An O atom (neighbours Ga at 1.85 Å (which has 4 O), Ga at 1.86 Å (3 O), Zn at 1.98 Å (4 O); 2.42 Å from the defect) at an O vacancy (charge +1; the missing O was bonded to 2 Ga and 2 Zn; nearest metals Ga at 1.6 Å, Zn at 1.9 Å, Zn at 2.4 Å, Ga at 2.4 Å and Zn at 3.5 Å) in a-InGaZnO4 was studied in HSE06 on r²SCAN geometries (remark: a learned potential made the glass; this form is never the stable one in HSE06), where its s-projected atomic spin population (PAW sphere) equals 0.005 electrons and its n_p↑ − n_p↓ within the atomic PAW sphere equals 0.050 electrons.